| compound | symmetry | theory | remark | formation energy referenced to the C2/c phases of BaSn2O3 and BaPb2O3 [meV atom⁻¹] |
|---|---|---|---|---|
| triclinic barium tin lead oxide (Ba2SnPb3O6) | #1 | LAK | doubtful: it includes the strain energy of another functional's geometry | -6.653 |
| triclinic barium tin lead oxide (Ba2Sn3PbO6) | #1 | DFT-LDA | doubtful: it includes the strain energy of another functional's geometry | -2.994 |